intermetallic ZrRuNiIn [F-43m, #216], Hf_Zr defect, 1 in 8; GGA-PBEsol; DOS near E_F (about ±0.4 eV) 0.659 states/eV per atom
nickel gallium germanide Ni4Ga3Ge [R3, #146], Ga_Ni^{×} defect (next to 6 Ga, 1 Ge and 6 Ni), 32-atom cell; GGA-PBEsol; DOS near E_F (about ±0.4 eV) 0.337 states/eV per atom
hafnium niobium boride Hf2NbB6 [P6/mmm, #191]; HSE; DOS near E_F (about ±0.4 eV) 0.174 states/eV per atom
intermetallic Y2PdGa7 [C222, #21]; HSE; DOS near E_F (about ±0.4 eV) 0.250 states/eV per atom
zirconium nickel oxide Zr3NiO [Cmcm, #63]; EV93; DOS near E_F (about ±0.4 eV) 0.712 states/eV per atom
Ti6N [C2/m]; LDA; DOS near E_F (about ±0.4 eV) 1.018 states/eV per atom
SrIrBN [P4/nmm, #129], O_N defect, 1 in 8; GGA-PBEsol; DOS near E_F (about ±0.4 eV) 0.354 states/eV per atom
MnGaGe [P4/nmm], Cd substituting for Ge, 1 in 8; GGA-PBEsol; DOS near E_F (about ±0.4 eV) 0.514 states/eV per atom; spin polarization near the Fermi level -27.95 %; net magnetic moment of the simulation cell (spin only) 14.81 μ_B; highest spin moment of any atom 1.952 μ_B
CoCuAl4 [P3m1], neutral Cu-on-Al antisite (next to 6 Al, 3 Co and 3 Cu), 24-atom cell; r²SCAN; DOS near E_F (about ±0.4 eV) 0.407 states/eV per atom; spin polarization near the Fermi level -18.90 %; highest spin moment of any atom 1.195 μ_B
CoIn4 [Pm-3m]; WC; DOS near E_F (about ±0.4 eV) 0.496 states/eV per atom
Zr2Pd2Ag2InAl [P-4m2, #115]; r²SCAN+rVV10; DOS near E_F (about ±0.4 eV) 0.394 states/eV per atom
ordered Sn0.6Ge0.1Si0.3 [R3m, #160], Sn_Si^{×} defect (next to 1 Ge and 3 Si), 30-atom cell; vdW-DF2 (remark: doubtful); DOS near E_F (about ±0.4 eV) 0.129 states/eV per atom
titanium niobium selenide TiNbSe [P4/nmm, #129], P_Se defect, 1 in 8; rVV10; DOS near E_F (about ±0.4 eV) 0.710 states/eV per atom
Au2AgIn2Sn [P-4m2]; HSEsol; DOS near E_F (about ±0.4 eV) 0.310 states/eV per atom
perovskite KFeF3, O_F defect, 16.7% O; r²SCAN; DOS near E_F (about ±0.4 eV) 0.258 states/eV per atom; spin polarization near the Fermi level -99.62 %; net magnetic moment of the simulation cell (spin only) 9 μ_B
intermetallic V2Pt9Zn [P4/mmm, #123], Vac_Pt^{×} defect (site 1 of 4), 48-atom cell; r²SCAN; DOS near E_F (about ±0.4 eV) 0.772 states/eV per atom; spin polarization near the Fermi level 37.69 %; net magnetic moment of the simulation cell (spin only) 7.173 μ_B; highest spin moment of any atom 1.342 μ_B